Calculated properties

Nb6AlAu (Pm-3, no. 200) was studied in PET-OMAD-S (machine-learned potential), where its polycrystalline longitudinal sound velocity equals 4.881 km s⁻¹, its transverse sound velocity v_t of the polycrystalline aggregate equals 2.367 km s⁻¹ and its elastic-constant Debye temperature T_D equals 307.1 K.
Ag9NTe3 (Pm-3m) was studied in PET-MAD-S 1.6 (machine-learned potential), where its polycrystalline longitudinal sound velocity equals 3.021 km s⁻¹, its transverse sound velocity v_t of the polycrystalline aggregate equals 1.080 km s⁻¹ and its elastic-constant Debye temperature T_D equals 132.1 K.
Within DFT (r2SCAN), ZrFePd2 (I4/mmm) is found to have a polycrystalline longitudinal sound velocity of 5.072 km s⁻¹, a transverse sound velocity v_t of the polycrystalline aggregate of 2.564 km s⁻¹ and an elastic-constant Debye temperature T_D of 341.3 K.
CoPSe (P213) was studied in PET-OMAD-S (machine-learned potential), where its polycrystalline longitudinal sound velocity equals 6.600 km s⁻¹, its transverse sound velocity v_t of the polycrystalline aggregate equals 4.030 km s⁻¹ and its elastic-constant Debye temperature T_D equals 549.5 K.
Within DFT (PBEsol), TaFeNi2 (P4/mmm) is found to have a polycrystalline longitudinal sound velocity of 5.698 km s⁻¹, a transverse sound velocity v_t of the polycrystalline aggregate of 3.104 km s⁻¹ and an elastic-constant Debye temperature T_D of 452.3 K.
YFeTl5 (I4/mmm, no. 139) was studied in DFT (PBEsol), where its polycrystalline longitudinal sound velocity equals 2.856 km s⁻¹, its transverse sound velocity v_t of the polycrystalline aggregate equals 1.502 km s⁻¹ and its elastic-constant Debye temperature T_D equals 173.9 K.
Within DFT (PBEsol), Rh7Zn (Fm-3m, no. 225) is found to have a polycrystalline longitudinal sound velocity of 6.138 km s⁻¹, a transverse sound velocity v_t of the polycrystalline aggregate of 3.397 km s⁻¹ and an elastic-constant Debye temperature T_D of 473.6 K.
Within SevenNet-l3i5 (machine-learned potential), L12 ZrPt3 (Pm-3m) is found to have a polycrystalline longitudinal sound velocity of 4.286 km s⁻¹, a transverse sound velocity v_t of the polycrystalline aggregate of 1.982 km s⁻¹ and an elastic-constant Debye temperature T_D of 260.1 K.
B6NP5 (Pmm2, no. 25) was studied in GFN1-xTB (tight binding), where its polycrystalline longitudinal sound velocity equals 10.50 km s⁻¹, its transverse sound velocity v_t of the polycrystalline aggregate equals 6.047 km s⁻¹ and its elastic-constant Debye temperature T_D equals 902.1 K.
Li2CaGe (Fm-3m, no. 225) was studied in PET-OMAD-S (machine-learned potential), where its polycrystalline longitudinal sound velocity equals 4.840 km s⁻¹, its transverse sound velocity v_t of the polycrystalline aggregate equals 2.775 km s⁻¹ and its elastic-constant Debye temperature T_D equals 353.3 K.
Sc3Sn (Pm-3m, no. 221) was studied in MACE-MPA-0 (machine-learned potential), where its polycrystalline longitudinal sound velocity equals 4.879 km s⁻¹, its transverse sound velocity v_t of the polycrystalline aggregate equals 2.748 km s⁻¹ and its elastic-constant Debye temperature T_D equals 318.7 K.
Within CHGNet 0.3.0 (machine-learned potential), B1 LaN is found to have a polycrystalline longitudinal sound velocity of 5.322 km s⁻¹, a transverse sound velocity v_t of the polycrystalline aggregate of 2.281 km s⁻¹ and an elastic-constant Debye temperature T_D of 289.8 K. As measured, LaN (Fm-3m) has a Debye temperature of 300 K (B1, calorimetric, computed per mole of metal atoms, not per mole of all atoms, low-temperature specific heat).
Within PET-OMat-S (machine-learned potential), Cs2CeI6 (Fm-3m) is found to have a polycrystalline longitudinal sound velocity of 1.633 km s⁻¹, a transverse sound velocity v_t of the polycrystalline aggregate of 0.927 km s⁻¹ and an elastic-constant Debye temperature T_D of 82.94 K.
Within DFT (r2SCAN), Hf3Cr2In3 (Immm, no. 71) (remark: not the ground state) is found to have a polycrystalline longitudinal sound velocity of 3.977 km s⁻¹, a transverse sound velocity v_t of the polycrystalline aggregate of 2.200 km s⁻¹ and an elastic-constant Debye temperature T_D of 269.9 K.
Within PET-OMat-S (machine-learned potential), Ca2ZnGe (Fm-3m, no. 225) (constrained to the Ca2ZnSn lattice) is found to have a polycrystalline longitudinal sound velocity of 4.111 km s⁻¹, a transverse sound velocity v_t of the polycrystalline aggregate of 2.598 km s⁻¹ and an elastic-constant Debye temperature T_D of 283.4 K.
Cu6TiWSe8 (F-43m, no. 216) was studied in PET-OMAD-S (machine-learned potential), where its polycrystalline longitudinal sound velocity equals 3.484 km s⁻¹, its transverse sound velocity v_t of the polycrystalline aggregate equals 1.500 km s⁻¹ and its elastic-constant Debye temperature T_D equals 182.5 K.